crystal, space group, system, functional, remark, result
MgY2Ni, P4/mmm, "Al substituting for Ni, 25% Al", TM, -, density of states within about 0.4 eV of the Fermi level 0.814 states/eV per atom
TiCrN, P4/nmm, "neutral N vacancy, 24-atom cell", DFT (LDA), -, density of states within about 0.4 eV of the Fermi level 0.577 states/eV per atom
SrCu2Al3, Cmcm, -, optB88-vdW, -, density of states within about 0.4 eV of the Fermi level 0.245 states/eV per atom
Co2Pt2Ni3, "Cm, #8", -, BEEF-vdW, -, density of states within about 0.4 eV of the Fermi level 1.255 states/eV per atom; spin polarisation near the Fermi level -64.99 %; largest spin moment on one atom 1.792 μB
SrAu4As2, P42/mnm, "neutral As vacancy, 28-atom cell", DFT-PBEsol, -, density of states within about 0.4 eV of the Fermi level 0.342 states/eV per atom
TiMo3S7Se, "Pm, #6", "Cl atom occupying a S lattice site (Cl_S) (site 6 of 7), on 1 of 28 sublattice sites", rVV10, -, density of states within about 0.4 eV of the Fermi level 0.331 states/eV per atom
ScNi2Au, "P4/mmm, #123", "neutral Sc-on-Ni antisite (Sc_Ni), 32 atoms per supercell", DFT-PBEsol, doubtful, density of states within about 0.4 eV of the Fermi level 0.351 states/eV per atom
HfW3N2, "P4mm, #99", "Bi atom occupying a W lattice site (Bi_W) (site 3 of 3), 16.7% Bi-doped", hybrid DFT (HSE06), -, density of states within about 0.4 eV of the Fermi level 0.287 states/eV per atom
TiPt3Se8, "P-3m1, #164", -, DFT (r2SCAN), "doubtful: the average over energy may be far from the value at the Fermi level itself, and can even change the other way", density of states within about 0.4 eV of the Fermi level 0.224 states/eV per atom
MnCo3Al4, "P4/mmm, #123", "neutral Mn-on-Co antisite (Mn_Co) (site 1 of 2), 32 atoms per supercell", DFT (r2SCAN), doubtful, density of states within about 0.4 eV of the Fermi level 0.369 states/eV per atom; spin polarisation near the Fermi level -21.58 %; net spin moment of the cell 10.43 μB; largest spin moment on one atom 3.196 μB
BaIrRhSi2, "I-4m2, #119", "neutral missing Rh atom (v_Rh), 25 atoms per supercell", vdW-DF-cx, -, density of states within about 0.4 eV of the Fermi level 0.316 states/eV per atom
TiV2Se6, -, nanosheet, DFT (r2SCAN), -, density of states within about 0.4 eV of the Fermi level 0.369 states/eV per atom; spin polarisation near the Fermi level 45.87 %; largest spin moment on one atom 1.240 μB
SrRhAuGa2, "P4/nmm, #129", "neutral Rh-on-Au antisite (Rh_Au), 30 atoms per supercell", hybrid DFT (HSE06), -, density of states within about 0.4 eV of the Fermi level 0.331 states/eV per atom
Pd5Si, Cmcm, "neutral Pd vacancy (next to 10 Pd and 3 Si), 36-atom cell", hybrid DFT (HSE06), -, density of states within about 0.4 eV of the Fermi level 0.464 states/eV per atom
B11 TiAu, P4/nmm, -, DFT (LDA), -, density of states within about 0.4 eV of the Fermi level 0.613 states/eV per atom
FeB4, P63/mmc, -, DFT-PBEsol, -, density of states within about 0.4 eV of the Fermi level 0.343 states/eV per atom; spin polarisation near the Fermi level -1.84 %
PdNi4Cu3, P2/c, "Pt substituting for Pd, 1 in 4", WC, -, density of states within about 0.4 eV of the Fermi level 1.239 states/eV per atom; net spin moment of the cell 7.712 μB; largest spin moment on one atom 0.493 μB
D022 NbAl3, -, "Fe atom occupying an Al lattice site (Fe_Al) (site 2 of 2), on 1 of 27 sublattice sites", hybrid DFT (HSE06), -, density of states within about 0.4 eV of the Fermi level 0.160 states/eV per atom; spin polarisation near the Fermi level -5.97 %; net spin moment of the cell 4.656 μB; largest spin moment on one atom 3.404 μB
Nb2W2S5Se3, "P1, #1", "Te atom occupying a Se lattice site (Te_Se) (site 3 of 3), on 1 of 6 sublattice sites", DFT (LDA), -, density of states within about 0.4 eV of the Fermi level 0.397 states/eV per atom
HfZrTiN3, "P-6m2, #187", -, DFT (r2SCAN), -, density of states within about 0.4 eV of the Fermi level 0.278 states/eV per atom
TiMoSn, "I4/mmm, #139", "neutral missing Sn atom (v_Sn), 30 atoms per supercell", DFT-PBEsol, -, density of states within about 0.4 eV of the Fermi level 0.823 states/eV per atom
Ru2BiO6, "P-31m, #162", -, DFT (LDA), -, density of states within about 0.4 eV of the Fermi level 0.773 states/eV per atom
HfPd2Cu, "P4/mmm, #123", -, r²SCAN+SOC, -, density of states within about 0.4 eV of the Fermi level 0.300 states/eV per atom
IrCo2, "P-3m1, #164", "Ni atom occupying a Co lattice site (Ni_Co) (site 4 of 4), 12.5% Ni-doped", hybrid DFT (HSE06), "not the ground state; doubtful: the cells may be in different spin or electronic states, so their differences needn't come from the stated change", density of states within about 0.4 eV of the Fermi level 0.467 states/eV per atom; spin polarisation near the Fermi level -23.85 %; largest spin moment on one atom 2.334 μB
TaNb2WSe8, "Pmm2, #25", "neutral missing Se atom (v_Se) (next to 1 Nb and 2 Ta), 24 atoms per supercell", r²SCAN+D3(BJ), -, density of states within about 0.4 eV of the Fermi level 0.410 states/eV per atom
TiMoCN, "P63mc, #186", "neutral Mo-on-Ti antisite (Mo_Ti), 32 atoms per supercell", hybrid DFT (HSE06), -, density of states within about 0.4 eV of the Fermi level 0.299 states/eV per atom; spin polarisation near the Fermi level -10.70 %; net spin moment of the cell 6.765 μB; largest spin moment on one atom 0.545 μB
Ag2Cu3, "P4/nmm, #129", "Cd atom occupying an Ag lattice site (Cd_Ag) (13-fold site), on 1 of 16 sublattice sites", DFT (r2SCAN), -, density of states within about 0.4 eV of the Fermi level 0.283 states/eV per atom
RuO2, "Pa-3, #205", "Ga atom occupying a Ru lattice site (Ga_Ru), on 1 of 8 sublattice sites", r²SCAN+D3(BJ)-ATM, -, density of states within about 0.4 eV of the Fermi level 0.522 states/eV per atom
ZrPtIn, "F-43m, #216", -, DFT (LDA), "doubtful: the average over energy may be far from the value at the Fermi level itself, and can even change the other way", density of states within about 0.4 eV of the Fermi level 1.224 states/eV per atom
TaSnPt2Se8, "Pm, #6", "neutral Ta-on-Pt antisite (Ta_Pt) (site 1 of 2), 24 atoms per supercell", r²SCAN+D3(BJ), -, density of states within about 0.4 eV of the Fermi level 0.310 states/eV per atom
ZrCu6Ga6, C2/m, -, DFT-PBEsol, -, density of states within about 0.4 eV of the Fermi level 0.262 states/eV per atom
Sr2AuIn7, "P4mm, #99", "neutral In-on-Sr antisite (In_Sr) (next to 4 Au and 12 In), 30 atoms per supercell", r²SCAN+rVV10, -, density of states within about 0.4 eV of the Fermi level 0.308 states/eV per atom